Calculated properties

rutile TiO2 with 1 Zr for Ti in 8 formula units, (001) film at +2% biaxial strain, space group C2 | DFT (LDA) (remark: not checked against measurements) | ΔE_strain relative to the unstrained structure: 27.3 meV per formula unit | mean biaxial stress (negative if compressive): 6.5 GPa
Ba-alloyed SrTiO3 perovskite with 1 Ba on the Sr sublattice per 4 formula units, (111)-oriented film under 0% biaxial strain, space group Pm | r²SCAN+rVV10 (remark: not checked against measurements; for one orientation of the dopants) | ΔE_strain relative to the unstrained structure: -0.1 meV per formula unit | mean biaxial stress (negative if compressive): 0.0 GPa
CaZrO3 perovskite, coherently strained (001) film, biaxial ε∥ = +2%, P21/m symmetry | DFT-PBEsol (remark: not checked against measurements) | ΔE_strain relative to the unstrained structure: 49.6 meV per formula unit | mean biaxial stress (negative if compressive): 6.1 GPa
Ba-alloyed SrTiO3 perovskite with 3 Ba on the Sr sublattice per 4 formula units, lowest arrangement found, (001) film at -2% biaxial strain, space group P4mm | r²SCAN+rVV10 (remark: not checked against measurements; for one orientation of the dopants) | ΔE_strain relative to the unstrained structure: 28.0 meV per formula unit | mean biaxial stress (negative if compressive): -4.4 GPa
rutile TiO2 with 1 Ti replaced by Al and 1 interstitial hydrogen in a supercell of 8 formula units, lowest-energy configuration found, (001) film under 0% biaxial strain, space group P1 | DFT (LDA) (remark: not checked against measurements) | ΔE_strain relative to the unstrained structure: 0.0 meV per formula unit | mean biaxial stress (negative if compressive): 0.0 GPa
Ba3Ti2O7 in the Ruddlesden-Popper structure, (001) film at +2% biaxial strain, space group Fmm2 | DFT (LDA) (remark: not checked against measurements) | ΔE_strain relative to the unstrained structure: 78.0 meV per formula unit | mean biaxial stress (negative if compressive): 3.5 GPa
perovskite KTaO3, (001) film at -1% biaxial strain, space group P4mm | DFT-PBEsol (remark: not checked against measurements) | ΔE_strain relative to the unstrained structure: 19.8 meV per formula unit | mean biaxial stress (negative if compressive): -4.9 GPa
Al-substituted rutile TiO2 (16-f.u. supercell, 2 Al_Ti, 1 oxygen vacancy), lowest-energy config. found, (110) film, ε_biaxial = 0%, SG Cm | DFT-PBEsol (remark: not checked against measurements; for one orientation of the dopants) | ΔE_strain relative to the unstrained structure: 0.0 meV per formula unit | mean biaxial stress (negative if compressive): 0.0 GPa
Al-substituted rutile TiO2 (8-f.u. supercell, 2 Al_Ti, 1 oxygen vacancy), (110) film strained to lattice-match MoO2, minimum-energy configuration among those sampled, P1 space group | DFT (LDA) (remark: not checked against measurements) | ΔE_strain relative to the unstrained structure: 187.0 meV per formula unit | mean biaxial stress (negative if compressive): -4.4 GPa | strain applied to the film plane via the basal-plane lattice parameter (tension positive): 6.89 % | film in-plane strain set through cell parameter c (positive in tension): -5.78 %
Ba3Hf2O7 in the Ruddlesden-Popper structure, (001) film at +2% biaxial strain, space group Cmcm | DFT-PBEsol (remark: not checked against measurements; functionals give different space groups) | ΔE_strain relative to the unstrained structure: 132.4 meV per formula unit | mean biaxial stress (negative if compressive): 5.4 GPa
TiO2 (rutile), (111) film strained 50% of the way to the lattice of SnO2, space group Cc | r²SCAN+rVV10 (remark: not checked against measurements) | ΔE_strain relative to the unstrained structure: 42.1 meV per formula unit | mean biaxial stress (negative if compressive): 8.0 GPa | strain applied to the film plane via the basal-plane lattice parameter (tension positive): 1.78 % | film in-plane strain set through cell parameter c (positive in tension): 4.24 %
Al-substituted rutile TiO2 (16-f.u. supercell, 2 Al_Ti, 1 oxygen vacancy), (110) film strained to lattice-match MoO2, minimum-energy configuration among those sampled, P1 space group | DFT-PBEsol (remark: not checked against measurements; the rutile cell can't hold a distortion that may lower it; for one orientation of the dopants) | ΔE_strain relative to the unstrained structure: 160.9 meV per formula unit | mean biaxial stress (negative if compressive): -4.7 GPa | strain applied to the film plane via the basal-plane lattice parameter (tension positive): 5.80 % | film in-plane strain set through cell parameter c (positive in tension): -5.44 %
Hf-alloyed SrTiO3 perovskite with 1 Hf on the Ti sublattice per 4 formula units, biaxially strained (001) film, ε = +3%, space group P2 | r²SCAN+rVV10 (remark: not checked against measurements; for one orientation of the dopants) | ΔE_strain relative to the unstrained structure: 91.5 meV per formula unit | mean biaxial stress (negative if compressive): 6.5 GPa
Be-doped rock-salt MgO (4 Be replacing Mg in 16 formula units), fully strained (111) epitaxial film on VN, one quasi-random configuration, SG P1 | DFT-PBEsol (remark: not checked against measurements; for one orientation of the dopants) | ΔE_strain relative to the unstrained structure: 18.6 meV per formula unit | mean biaxial stress (negative if compressive): -6.6 GPa | biaxial strain ε (ε > 0 for tension): -2.41 %
TiO2 crystallized in the anatase phase, coherently strained (001) film, biaxial ε∥ = 0%, I41/amd symmetry | DFT-PBEsol (remark: not checked against measurements) | ΔE_strain relative to the unstrained structure: 0.0 meV per formula unit | mean biaxial stress (negative if compressive): 0.0 GPa
perovskite BaTiO3, (001) film at 0% biaxial strain, space group R3m | DFT (LDA) (remark: not checked against measurements) | ΔE_strain relative to the unstrained structure: 0.1 meV per formula unit | mean biaxial stress (negative if compressive): 0.0 GPa
anatase TiO2 supercell of 8 formula units with 2 Ti replaced by Al and 1 O vacancy, lowest-energy configuration found, (001) film under -2% biaxial strain, space group P1 | r²SCAN+rVV10 (remark: not checked against measurements; the anatase cell is partly reconstructed; functionals give different forms of the anatase cell) | ΔE_strain relative to the unstrained structure: -2.1 meV per formula unit | mean biaxial stress (negative if compressive): -0.9 GPa
KNbO3 perovskite, coherently strained (001) film, biaxial ε∥ = 0%, R3m symmetry | DFT-PBEsol (remark: not checked against measurements) | ΔE_strain relative to the unstrained structure: 0.0 meV per formula unit | mean biaxial stress (negative if compressive): 0.0 GPa
perovskite SrHfO3, (001) film at +2% biaxial strain, space group Pnma | DFT-PBEsol (remark: not checked against measurements) | ΔE_strain relative to the unstrained structure: 53.3 meV per formula unit | mean biaxial stress (negative if compressive): 6.4 GPa
anatase (TiO2)_8 containing 1 substitutional Sn at Ti positions, pseudomorphic (101) layer, biaxial strain ε∥ = +2%, sp. gr. Cm | DFT-PBEsol (remark: not checked against measurements) | ΔE_strain relative to the unstrained structure: 23.3 meV per formula unit | mean biaxial stress (negative if compressive): 5.2 GPa
rutile TiO2, (001) film clamped to the lattice of RhO2, space group P42/mnm | DFT-PBEsol (remark: not checked against measurements) | ΔE_strain relative to the unstrained structure: 54.9 meV per formula unit | mean biaxial stress (negative if compressive): -10.8 GPa | biaxial strain ε (ε > 0 for tension): -2.74 %
BaSnO3 perovskite, coherently strained (110) film, biaxial ε∥ = 0%, C2/m symmetry | DFT-PBEsol (remark: not checked against measurements; its symmetry isn't settled) | ΔE_strain relative to the unstrained structure: 0.0 meV per formula unit | mean biaxial stress (negative if compressive): 0.0 GPa
TiO2 crystallized in the anatase phase, (001) thin film, in-plane strain 50% of that for lattice matching to LaNiO3, film space group I41/amd | DFT (LDA) (remark: not checked against measurements) | ΔE_strain relative to the unstrained structure: 0.3 meV per formula unit | mean biaxial stress (negative if compressive): 0.7 GPa | biaxial strain ε (ε > 0 for tension): 0.22 %
Ruddlesden-Popper Sr3Hf2O7, (001) film at +2% biaxial strain, space group Cmc21 | DFT (LDA) (remark: not checked against measurements) | ΔE_strain relative to the unstrained structure: 103.6 meV per formula unit | mean biaxial stress (negative if compressive): 4.9 GPa